amorphous In-Ga-Zn-O (In:Ga:Zn = 5:1:3), O atom (bonded to 3 In and 1 Zn at 2.01 to 2.29 Å), melt-quench model no. 5, without defects
functional: r²SCAN with semicore states
remark: such values missed their lab check; a learned potential made the glass
quadrupole coupling C_Q of ¹⁷O: 2.02 MHz

W-site Al in amorphous W₂N, mean of the per-site values
functional: DFT (r2SCAN)
remark: not checked against measurements; a learned potential made the glass; sites were chosen for an easy hop of the host's atom
binding energy to a neighbouring W vacancy (positive if they attract): -0.05 eV

rutile tin dioxide [#136], manganese on the tin site (Mn_Sn), charge 0, spin 3/2, about D2h symmetry, nucleus: Mn with 6 O at 1.94 to 1.96 Å, part of the defect and with the most spin
functional: hybrid DFT (HSE06)
remark: transition-metal guests' couplings missed their lab check; the orbital term is left out, and may be large
principal ⁵⁵Mn hyperfine value (smallest in size): -117 MHz
principal ⁵⁵Mn hyperfine value (middle in size): -129 MHz
principal ⁵⁵Mn hyperfine value (largest in size): -136 MHz
core-polarization part of the isotropic ⁵⁵Mn hyperfine coupling: -266 MHz

zinc-blende gallium phosphide, copper on the gallium site (Cu_Ga), charge 0, spin 1, about C3v symmetry, nucleus: Ga with 4 P at 2.34 to 2.37 Å, 3.9 Å from the atom with the most spin, mean of 3 alike
functional: PBEsol on HSE06 geometries
remark: sensitive to the k-mesh
net spin on the atom (in its Voronoi cell): 0.003 electrons

slab model of the orthorhombic Pca21 ZrO₂ (010) surface (free-standing, 6 cation layers), polar axis [001], bare (2×1) slab, 2 Al on Zr sites and 1 oxygen vacancy per 54 Å², dopants in the 2nd cation layer
functional: r²SCAN+rVV10
remark: this method missed its lab check; the doped film is only metastable with the dopants in the middle; includes a rearrangement of a face with the dopants in the middle
segregation energy from the film's middle (negative if favorable): -0.131 eV per Al

α-cristobalite SiO₂(101) surface with 4.9 single silanol groups per nm², S atom (in C8H21HfN2S; bonded to H and Hf; accepting an H bond from O) of the adsorbed product of the step O-Hf(NEt2)3* + H2S → O-Hf(NEt2)2(SH)* + HNEt2 (earlier: Hf(NEt2)4 binds at O-H and loses NEt2 as HNEt2), coverage = 0.61/nm2
functional: PBEsol ΔSCF on r²SCAN+rVV10 geometries
remark: not checked against measurements; the product may have lower forms
core-level S 2p3/2 binding-energy shift (relative to S bonded to 2 H in gaseous H2S): -2.73 eV

gas-phase dissociation ScCl3(AsH3)⁻ → ScCl2(AsH3)⁻ (as loosely held pieces) + Cl
functional: ωB97M-V//ωB97X-D3(BJ)
remark: not checked against measurements
dissociation energy at 0 K: 5.40 eV

a regular Si-Si bond with added H near the interface of SiO2 on relaxed Si0.5Ge0.5(001), 0.7 Å into the Si0.5Ge0.5 from interface 2
functional: HISS
remark: one site in one model; the passivant doesn't stay bonded at the defect; not checked against measurements
binding energy (positive if bound) relative to a free H atom (Fermi level at the CBM of Si0.5Ge0.5): 1.54 eV

the gas-phase protolysis B(CH3)(NH2)2 + NH3 → B(NH2)3 + CH4
functional: transition-state theory with Eckart tunneling on ωB97M-V//ωB97X-D3(BJ)
remark: this method missed its lab check on rates
log10 of the rate constant in cm³ molecule⁻¹ s⁻¹ (100 °C, high-pressure limit): -41.1
log10 of the rate constant in cm³ molecule⁻¹ s⁻¹ (200 °C, high-pressure limit): -35.4
log10 of the rate constant in cm³ molecule⁻¹ s⁻¹ (300 °C, high-pressure limit): -31.5
log10 of the rate constant in cm³ molecule⁻¹ s⁻¹ (400 °C, high-pressure limit): -28.7

zinc-blende gallium arsenide, silicon on the arsenic site adjacent to an arsenic vacancy (Si_As–V_As), charge +1, spin 1/2, about Cs symmetry, nucleus: As with 4 Ga at 2.45 to 2.48 Å, 2.46 Å from the atom with the most spin, mean of 2 alike
functional: PBEsol on HSE06 geometries
remark: this charge is never the stable one
quadrupole coupling eQVzz/h of ⁷⁵As: 29.7 MHz
net spin on the atom (in its Voronoi cell): 0.036 electrons

O dangling bond (backed by three Hf) with added H near the interface of amorphous HfO2 on monolayer WS2, within non-crystalline HfO₂, 1.9 Å from interface no. 1
functional: HSE06+D3(BJ)
remark: one site in one model; a lower structure may be missing; not checked against measurements
binding energy (positive if bound) relative to interstitial H 5.6 Å into the amorphous HfO2 (Fermi level at the VBM of monolayer WS2): 0.14 eV
binding energy (positive if bound) relative to interstitial H 5.6 Å into the amorphous HfO2 (Fermi level at mid-gap of monolayer WS2): 0.14 eV
binding energy (positive if bound) relative to interstitial H 5.6 Å into the amorphous HfO2 (Fermi level at the CBM of monolayer WS2): 0.14 eV

diamond (carbon), substitutional technetium dopant (Tc_C), charge 0, spin 1/2, about D2d symmetry, nucleus: Tc with 12 C at 1.83 to 2.59 Å, part of the defect and with the most spin
functional: hybrid DFT (HSE06)
remark: transition-metal guests' couplings missed their lab check; the orbital term is left out, and may be large
principal ⁹⁹Tc hyperfine value (smallest in size): 34.7 MHz
principal ⁹⁹Tc hyperfine value (middle in size): -313 MHz
principal ⁹⁹Tc hyperfine value (largest in size): -313 MHz
core-polarization part of the isotropic ⁹⁹Tc hyperfine coupling: -66.0 MHz

the gas-phase reaction SiCl3(CH2CH2CH3) + Si(OH)(OSiH3)3 → SiCl2(OH)(CH2CH2CH3) + SiCl(OSiH3)3, second reactant: a molecular model of a lone silanol; surface modeled: silica
functional: ωB97X-D3(BJ)
reaction entropy at 298 K and 1 bar: -5.4 J/(mol K)

wurtzite gallium nitride [#186], calcium on the gallium site adjacent to a gallium vacancy (Ca_Ga–V_Ga), N↑ − N↓ equivalent to 2 μB at q = -2 and 1 μB at q = -3
functional: DFT (r2SCAN)
remark: one charge is never the lowest (negative U); the pair isn't bound at some charges; such barriers missed their lab check, and real ones can be far lower
Marcus capture barrier (electron capture at charge -2): 0.10 eV
Marcus capture barrier (hole capture at charge -3): 0.95 eV

clean AlAs(110), reaction Zn (adatom) + Al (top layer) → Zn (top layer) + Al (adatom) (incorporation of an adatom), 1.36 nm² cell
functional: RPBE//r²SCAN+rVV10
remark: not checked against measurements
incorporation energy (negative if favourable): 0.22 eV

P on an Al site at the Al-terminated θ-CuAl₂(001)/Ta-terminated WC-type TaN(0001) coincidence interface, optimal segregation site, A = 1.08 nm² per solute, coincidence lattice of 3:15 surface meshes, azimuthal rotation 15°, TaN strained by 0.1% and -3.7%
functional: DFT (r2SCAN)
remark: an idealized interface, with no sites tried inside the TaN
shortest P-Cu distance from the solute: 2.26 Å
shortest P-Ta distance from the solute: 2.53 Å
shortest P-Al distance from the solute: 2.80 Å
Bader charge of the P solute: -1.44 e
Voronoi volume of the P solute: 15.7 Å³